* Zn2Ti3O8 (P4332): r²SCAN modulus of rigidity 55 GPa, Young's modulus of elasticity 147 GPa
* ScPt6Sb (P4/mmm): r2SCAN+rVV10 net magnetization 0.00 μB per atom
* La2Ni3IrSn4 (P4mm): r²SCAN E_f -0.59 eV/atom
* GeSiTe3 (P21/c), elements: metals: r2SCAN+rVV10 lowest antisite pair formation energy -0.12 eV
* Fe13Ni3 (Amm2): r²SCAN E_f -0.04 eV/atom
* Sc3Tl (P63/mmc): r²SCAN modulus of rigidity 38 GPa, Young's modulus of elasticity 97 GPa
* Be26PdSe27 (F-43m), (110) surface: r²SCAN valence band maximum below the vacuum level 5.97 eV
* ZrCoBi (F-43m), (111) surface, no spin: r2SCAN+rVV10 (remark: may be polar) surface energy γ 1.92 J m-2
* Ca2MnTaO6 (P21/m): r2SCAN (on a learned potential's structures, which DFT didn't relax again where its forces were small, with any size correction from that potential's own relaxations) migration energy Em of Cu_i along the easiest route 1.255 eV
* Na3LiHf2S6 (C2/m), hafnium-site indium: r2SCAN, against HSE06's band edges energy of the defect's acceptor level (E_VBM = 0) 0.60 eV, ionisation energy of the defect's deepest level with respect to the closer band edge 0.60 eV
* Mo3Zn2N (P4132): r²SCAN E_f -0.20 eV/atom
* KBiO2 (C2/c): r²SCAN lowest antisite pair formation energy 1.20 eV
* BaSr3O4(310) surface (Pm-3m): r²SCAN surface energy γ 0.70 J m-2
* YSi3 (I4/mmm): GGA-PBEsol net magnetization 0.00 μB per atom
* BaPd2In5(103) surface (Immm): r²SCAN r2SCAN molecular adsorption energy of H2S -0.50 eV
* CeGeO4 (I41/amd): HSE06 E_f -2.57 eV/atom